First-principles data

Q: What does rev-vdW-DF2//r²SCAN+rVV10 give for the reaction MoF6 → MoF5* + F* at a full inhibitor layer of pyridine (bound by pyridine → C5H4N* + ½ H2; 4.6 per nm²) on clean Mo(110) surface (1.54 nm² cell) (remark: not checked against measurements)?
A: The ΔE$_{rxn}$ (separated reactants → adsorbed products) is -0.78 eV.

Task: estimate the transition-state theory on rev-vdW-DF2//r²SCAN+rVV10 result for the reaction [C4H9S]* + Hf(NMe2)4 → NMe2* + [C4H9S]Hf(NMe2)3 (Hf(NMe2)4 = tetrakis(dimethylamido)hafnium) at a full inhibitor layer of butanethiol (bound by BuSH → C4H9S* + H*; 0.8 per nm²) on bare amorphous HfO2 (1.19 nm² cell, gas at 10 Pa) (remark: not checked against measurements; in the adsorbed product the ligand only bridges to the surface; no saddle was found; one patch of a glass that a learned potential made; the products lie above the transition state; with estimated vibrations).
Answer: log10(r$_{net}$ / s⁻¹) per site at 150 °C, competing reactions neglected -10.5, log10(r$_{net}$ / s⁻¹) per site at 250 °C, competing reactions neglected -5.3 and log10(r$_{net}$ / s⁻¹) per site at 350 °C, competing reactions neglected -2.2

Task: estimate the transition-state theory on optB88-vdW//r²SCAN+rVV10 result for the reaction LaCp3 → La(C5H5)2* + C5H5* (LaCp3 = tris(cyclopentadienyl)lanthanum) at a full inhibitor layer of butanethiol (bound by BuSH → C4H9S* + ½ H2; 5.6 per nm²) on bare TiN(100) (1.78 nm² cell, gas at 10 Pa) (remark: not checked against measurements; a surface atom is drawn up, over an unknown barrier; from a constrained structure, not a true saddle; its electronic state is in doubt; the inhibitors move aside, over an unknown barrier; the reference layer relaxed to a lower form; the top may be a constrained point on the way into the layer; with estimated vibrations).
Answer: common logarithm of the forward reaction rate coefficient (per second, from the adsorbed state) at 250 °C -71.6

Task: estimate the r²SCAN+rVV10 result for the reaction Ir(acac)3 → C15H20IrO6* + H* (by C-H scission; Ir(acac)3 = tris(acetylacetonato)iridium) at a full inhibitor layer of (dimethylamino)trimethylsilane (bound by SiMe3(NMe2) → SiC5H14N* + ½ H2; 1.9 per nm²), less one molecule per cell, on clean Ru(0001) surface (1.57 nm² cell).
Answer: Bader partial charge on the reacting Ru atom in the transition-state structure 0.09 e, Bader partial charge on the reacting C atom in the transition-state structure -0.10 e and Bader partial charge on the reacting H atom in the transition-state structure -0.05 e

Q: What does transition-state theory on r²SCAN+rVV10 give for the reaction Hf(NEtMe)4 → Hf(NEtMe)3* + NEtMe* (Hf(NEtMe)4 = tetrakis(ethylmethylamido)hafnium) at a full inhibitor layer of butanethiol (bound by BuSH → C4H9S* + ½ H2; 6.1 per nm²) on bare W(110) (1.48 nm² cell, gas at 10 Pa) (remark: not checked against measurements; a surface atom is drawn up, over an unknown barrier; from a constrained structure, not a true saddle; with estimated vibrations)?
A: The log10 A (s⁻¹), reaction from the adsorbed state, 250 °C is 9.6 and the common logarithm of the forward reaction rate coefficient (per second, from the adsorbed state) at 250 °C is -88.7.

Q: What does transition-state theory on rev-vdW-DF2//r²SCAN+rVV10 give for tricarbonyl(cycloheptatriene)molybdenum adsorbed on hydroxylated monoclinic ZrO$_{2}$ (-111) surface with a bridging OH density of 4.5 nm⁻² (1.33 nm² cell) (remark: not checked against measurements; a lower, reacted state exists; includes a rearrangement of the surface)?
A: The Arrhenius parameter E$_{a}$ of molecular desorption at 250 °C is 0.75 eV, the log10 of the rate constant for non-dissociative desorption in s⁻¹ at 150 °C is 9.6, the log10 of the rate constant for non-dissociative desorption in s⁻¹ at 250 °C is 11.3 and the log10 of the rate constant for non-dissociative desorption in s⁻¹ at 350 °C is 12.5.

Q: What does transition-state theory on rev-vdW-DF2//r²SCAN+rVV10 give for the reaction Si-H* + Mo(NtBu)2(NMe2)2 → Si-NMe2* + MoH(NtBu)2(NMe2) (Mo(NtBu)2(NMe2)2 = bis(tert-butylimido)bis(dimethylamido)molybdenum) on Si(100)-2×1:H, with a single H on every dimer atom (2.36 nm² cell, gas at 10 Pa) (remark: this method missed its lab check on sticking probabilities; a lower path may exist; with estimated vibrations)?
A: The common logarithm of the forward reaction rate coefficient (per second, from the adsorbed state) at 250 °C is 4.8.

Task: estimate the r²SCAN+rVV10 result for the reaction AlMe3 → C3H8Al* + H* (by C-H scission; AlMe3 = trimethylaluminium) on native-oxide model for ruthenium consisting of a disordered RuO$_{2}$ layer on Ru(0001) with 3.8 OH per square nanometre (1.57 nm² cell) (remark: a structure isn't fully relaxed; one patch of a glass that a learned potential made; other bonds change too; the reference surface relaxed to a lower form).
Answer: H–O separation at the saddle point for the bond that forms 1.08 Å, d$_{TS}$(C–H) of the bond cleaved in the reaction 1.65 Å and lower bound on the magnitude of the imaginary vibrational frequency at the transition state 813 cm⁻¹

Q: What does transition-state theory on rev-vdW-DF2//r²SCAN+rVV10 give for the reaction Ru(PhEt)(Et-chd·H)* + H2 → Ru(Et-chd·H)(H2)* + PhEt (with further changes of bonds) on β-Si3N4(0001) with 6.0 OH and 6.0 NH per nm², carrying the product of O-H* + Ru(PhEt)(Et-chd) → O-Ru(PhEt)(Et-chd·H)* (1.50 nm² cell, gas at 10 Pa) (remark: not checked against measurements; a lower path may exist; from a constrained structure, not a true saddle; the ligand could probably leave far faster unaided; the slab has a lower form; with estimated vibrations)?
A: The common logarithm of the forward reaction rate coefficient (per second, from the adsorbed state) at 250 °C is -0.4.

Task: estimate the HSE06-D3(BJ)//r²SCAN+rVV10 result for tricarbonyl(trimethylenemethane)ruthenium adsorbed on a full inhibitor layer of (dimethylamino)trimethylsilane (bound by SiMe3(NMe2) + H* → SiC3H9* + C2H7N; 2.3 per nm²), less one molecule per cell, on hydroxylated rutile SnO$_{2}$(110) surface, terminal OH density 4.7 nm⁻² and bridging OH density 4.7 nm⁻² (1.29 nm² cell) (remark: not checked against measurements; sensitive to the slab's thickness).
Answer: molecular adsorption energy, E(surface + molecule) − E(surface) − E(molecule) -0.76 eV

Task: estimate the transition-state theory on HSE06-D3(BJ)//r²SCAN+rVV10 result for MoO2Cl2 adsorbed on a full inhibitor layer of acetic acid (bound by AcOH + OH* → C2H3O2* + H2O; 4.1 per nm²) on native oxide of molybdenum, modeled as amorphous MoO$_{3}$ with 4.1 OH per nm² (1.46 nm² cell, gas at 10 Pa) (remark: not checked against measurements; a structure isn't fully relaxed; one patch of a glass that a learned potential made; the reference layer relaxed to a lower form; with estimated vibrations).
Answer: log10 of the equilibrium fractional coverage of the molecular (non-dissociated) precursor state at 400 °C, ignoring its reactions -8.5

Task: estimate the transition-state theory on optB88-vdW//r²SCAN+rVV10 result for the reaction [C4H11O3Si]* + Ru(tmm)(CO)3 → [C4H11O3Si]Ru(tmm)(CO)2* + CO (Ru(tmm)(CO)3 = tricarbonyl(trimethylenemethane)ruthenium) at a full inhibitor layer of butyltrihydroxysilane (bound by Si(nBu)(OH)3 → SiC4H11O3* + ½ H2; 5.4 per nm²) on clean Cu(111) surface (1.48 nm² cell, gas at 10 Pa) (remark: not checked against measurements; from a constrained structure, not a true saddle; the reference layer relaxed to a lower form; with estimated vibrations).
Answer: common logarithm of the forward reaction rate coefficient (per second, from the adsorbed state) at 250 °C -46.7